Simulation summary

compound	symmetry	case	method	remark	result
HfZrO4	Pc	Mg on Hf's site next to Y on Hf's site, polar orthorhombic phase, Hf and Zr in alternate (001) planes, charge 0, spin 1/2, about C1 symmetry, nucleus: O with 2 Zr at 2.09 to 2.10 Å, 1 O at 2.17 Å and 1 Hf at 2.63 Å, with the most spin	DD-PBE0 on HSE06 geometries	a lower, rearranged state exists	isotropic hyperfine parameter a for ¹⁷O -41.8 MHz; A_dip(¹⁷O) (A∥ = A_iso + 2A_dip) -94.6 MHz; ¹⁷O NQCC -9.64 MHz; atomic spin population (Voronoi partitioning) 0.599 electrons
α-aluminum oxide	R-3c	defect pair of substitutional Hf on the Al site and substitutional Hf on the Al site, charge +1, spin 1/2, about D3 symmetry, nucleus: O with 3 Al at 1.85 to 2.00 Å and 1 Hf at 2.01 Å, 2.01 Å from the atom with the most spin, mean of 6 alike	PBEsol on HSE06 geometries	-	isotropic hyperfine parameter a for ¹⁷O -0.34 MHz; A_dip(¹⁷O) (A∥ = A_iso + 2A_dip) -2.10 MHz; atomic spin population (Voronoi partitioning) 0.020 electrons
B1 magnesium oxide	-	defect pair of a missing Mg atom and substitutional Ti on the Mg site, charge +2, spin 1, about C2v symmetry, nucleus: O with 5 Mg at 2.04 to 2.07 Å, 3.03 Å from the atom with the most spin, mean of 2 alike	r2SCAN on HSE06 geometries	HSE06, which gave the structure, may spread the hole too far; in a test radical the isotropic part was over 25% off the all-electron value	isotropic hyperfine parameter a for ¹⁷O -11.0 MHz; A_dip(¹⁷O) (A∥ = A_iso + 2A_dip) -12.0 MHz
α-quartz SiO2	P3221	As on Si's site next to Ga on Si's site, charge -1, spin 1/2, about C1 symmetry, nucleus: O with 1 Si at 1.62 Å and 1 As at 1.84 Å, 1.84 Å from the atom with the most spin	DD-PBE0 on HSE06 geometries	this charge is never the stable one	isotropic hyperfine parameter a for ¹⁷O -128 MHz; A_dip(¹⁷O) (A∥ = A_iso + 2A_dip) -41.2 MHz; ¹⁷O NQCC -5.89 MHz; atomic spin population (Voronoi partitioning) 0.235 electrons
m-zirconium dioxide	-	defect pair of substitutional Sr on the Zr site and substitutional C on the O site, charge +1, spin 1/2, on the O site with 3 Zr at a mean 2.09 Å, about C1 symmetry, nucleus: O with 1 C at 1.44 Å and 4 Zr at 2.24 to 2.71 Å, 1.44 Å from the atom with the most spin	HSE06 hybrid DFT	this charge is never the stable one	isotropic hyperfine parameter a for ¹⁷O -6.08 MHz; A_dip(¹⁷O) (A∥ = A_iso + 2A_dip) -8.65 MHz; ¹⁷O NQCC -6.47 MHz; ηQ 0.37; atomic spin population (Voronoi partitioning) 0.061 electrons; s-orbital spin population in the atom's PAW sphere 0.001 electrons
monoclinic HfO2	P21/c	Lu on Hf's site next to Zr on Hf's site, charge +1, spin 1, about C1 symmetry, nucleus: O with 2 Hf at 2.12 to 2.13 Å, 1 Zr at 2.17 Å and 1 O at 2.34 Å, 5.04 Å from the atom with the most spin	PBEsol on HSE06 geometries	-	isotropic hyperfine parameter a for ¹⁷O -15.1 MHz; A_dip(¹⁷O) (A∥ = A_iso + 2A_dip) -27.2 MHz; ¹⁷O NQCC -5.36 MHz; atomic spin population (Voronoi partitioning) 0.358 electrons
beta-gallium(III) oxide	C2/m	substitutional Ir on the Ga site, charge +2, spin 1, on the Ga site with 6 O at a mean 2.00 Å, about Cs symmetry, nucleus: O with 1 Ir at 1.91 Å and 2 Ga at 1.92 Å, 1.91 Å from the atom with the most spin	PBEsol on HSE06 geometries	-	isotropic hyperfine parameter a for ¹⁷O -5.74 MHz; A_dip(¹⁷O) (A∥ = A_iso + 2A_dip) -12.3 MHz; ¹⁷O NQCC 4.91 MHz; atomic spin population (Voronoi partitioning) 0.217 electrons
cubic yttria	-	defect pair of a missing O atom and substitutional Al on the Y site, charge +1, spin 1/2, on the Y site with 6 O at a mean 2.28 Å, about C1 symmetry, nucleus: O with 1 Al at 1.88 Å and 3 Y at 2.39 to 2.55 Å, 4.38 Å from the atom with the most spin	DD-PBE0 on HSE06 geometries	-	isotropic hyperfine parameter a for ¹⁷O -12.5 MHz; A_dip(¹⁷O) (A∥ = A_iso + 2A_dip) -1.78 MHz; ¹⁷O NQCC -2.73 MHz; atomic spin population (Voronoi partitioning) 0.027 electrons
cubic indium(III) oxide	-	defect pair of substitutional Mg on the In site and substitutional Mg on the In site, charge -1, spin 1/2, on the In site with 6 O at a mean 2.18 Å and the In site with 6 O at a mean 2.19 Å, about C1 symmetry, nucleus: O with 2 Mg at 2.10 to 2.26 Å and 1 In at 2.27 Å, with the most spin	HSE06 hybrid DFT	this charge is never the stable one	isotropic hyperfine parameter a for ¹⁷O -45.3 MHz; A_dip(¹⁷O) (A∥ = A_iso + 2A_dip) -120 MHz; ¹⁷O NQCC -14.8 MHz; ηQ 0.18; atomic spin population (Voronoi partitioning) 0.819 electrons; s-orbital spin population in the atom's PAW sphere 0.012 electrons
antiferrodistortive STO	-	substitutional Pt on the Ti site, charge -1, spin 1/2, about C1 symmetry, nucleus: O with 1 Ti at 1.92 Å, 1 Pt at 2.00 Å and 4 Sr at 2.63 to 2.90 Å, 2.0 Å from the atom with the most spin	DD-PBE0 on HSE06 geometries	some of the distortion may be the host's own	isotropic hyperfine parameter a for ¹⁷O -12.9 MHz; A_dip(¹⁷O) (A∥ = A_iso + 2A_dip) -2.27 MHz; ¹⁷O NQCC -5.83 MHz; atomic spin population (Voronoi partitioning) 0.012 electrons
quartz-type germania	-	defect pair of a missing O atom and substitutional F on the O site, charge 0, spin 1/2, about C1 symmetry, nucleus: O with 2 Ge at 1.73 to 1.78 Å, 1.78 Å from the atom with the most spin, the higher in isotropic coupling's size of 2 such	PBEsol on HSE06 geometries	this charge is never the stable one	isotropic hyperfine parameter a for ¹⁷O -57.0 MHz; A_dip(¹⁷O) (A∥ = A_iso + 2A_dip) -12.4 MHz; ¹⁷O NQCC -6.92 MHz; atomic spin population (Voronoi partitioning) 0.080 electrons
wurtzite zinc oxide	-	substitutional Pd on the Zn site, charge 0, spin 1, about Cs symmetry, nucleus: O with 4 Zn at 1.97 to 1.99 Å, 5.11 Å from the atom with the most spin, mean of 3 alike	r2SCAN on HSE06 geometries	in a test radical the isotropic part was over 25% off the all-electron value	isotropic hyperfine parameter a for ¹⁷O -1.58 MHz; A_dip(¹⁷O) (A∥ = A_iso + 2A_dip) -0.48 MHz
zircon-type hafnium silicate	-	defect pair of substitutional Y on the Hf site and a Si antisite on the Hf site, charge -2, spin 1/2, about C1 symmetry, nucleus: O with 2 Si at 1.65 to 1.74 Å and 1 Y at 2.32 Å, 1.74 Å from the atom with the most spin	DD-PBE0 on HSE06 geometries	-	isotropic hyperfine parameter a for ¹⁷O -29.3 MHz; A_dip(¹⁷O) (A∥ = A_iso + 2A_dip) -7.60 MHz; ¹⁷O NQCC -4.41 MHz; atomic spin population (Voronoi partitioning) 0.043 electrons
A-lanthana	-	substitutional Ti on the La site, charge +2, spin 1/2, about Cs symmetry, nucleus: O with 4 La at 2.37 to 2.44 Å, 2.96 Å from the atom with the most spin, mean of 2 alike	HSE06 hybrid DFT	-	isotropic hyperfine parameter a for ¹⁷O -2.18 MHz; A_dip(¹⁷O) (A∥ = A_iso + 2A_dip) -3.42 MHz; ¹⁷O NQCC -0.58 MHz; ηQ 0.18; atomic spin population (Voronoi partitioning) 0.018 electrons; p-projected spin magnetization within the atom's PAW sphere 0.017 electrons
sinoite (disilicon dinitride oxide)	-	defect pair of substitutional P on the Si site and substitutional P on the Si site, charge +1, spin 1/2, about C1 symmetry, nucleus: O with 1 P at 1.50 Å, 2.22 Å from the atom with the most spin	HSE06 hybrid DFT	this charge is never the stable one	isotropic hyperfine parameter a for ¹⁷O -232 MHz; A_dip(¹⁷O) (A∥ = A_iso + 2A_dip) -24.4 MHz; ¹⁷O NQCC -5.00 MHz; ηQ 0.30; atomic spin population (Voronoi partitioning) 0.170 electrons; s-orbital spin population in the atom's PAW sphere 0.026 electrons
carbon (C)	Fd-3m	defect pair of a substitutional O impurity and a substitutional Al impurity, charge 0, spin 1/2, about Cs symmetry, nucleus: O with 2 C at 1.45 Å and 1 Al at 1.71 Å, part of the defect, 2.09 Å from the atom with the most spin	HSE06 hybrid DFT	-	isotropic hyperfine parameter a for ¹⁷O -179 MHz; A_dip(¹⁷O) (A∥ = A_iso + 2A_dip) -13.0 MHz; ¹⁷O NQCC -11.0 MHz; ηQ 0.77; atomic spin population (Voronoi partitioning) 0.090 electrons; s-orbital spin population in the atom's PAW sphere 0.018 electrons
rutile titanium dioxide	P42/mnm	substitutional Ir on the Ti site, charge +2, spin 3/2, about D2h symmetry, nucleus: O with 3 Ti at 1.93 to 2.00 Å, 4.56 Å from the atom with the most spin, mean of 8 alike	HSE06 hybrid DFT	-	isotropic hyperfine parameter a for ¹⁷O -0.18 MHz; A_dip(¹⁷O) (A∥ = A_iso + 2A_dip) -0.36 MHz; atomic spin population (Voronoi partitioning) 0.005 electrons; p-projected spin magnetization within the atom's PAW sphere 0.004 electrons
InGaZnO4	P2/m	Re on Ga's site, Ga and Zn ordered in rows, charge +1, spin 3/2, about C1 symmetry, nucleus: O with 1 Ga at 1.87 Å, 1 Re at 1.99 Å and 1 Zn at 2.08 Å, 1.99 Å from the atom with the most spin	HSE06 hybrid DFT	-	isotropic hyperfine parameter a for ¹⁷O -22.2 MHz; A_dip(¹⁷O) (A∥ = A_iso + 2A_dip) 4.10 MHz; ¹⁷O NQCC 5.20 MHz; ηQ 0.49; atomic spin population (Voronoi partitioning) 0.145 electrons; s-orbital spin population in the atom's PAW sphere 0.007 electrons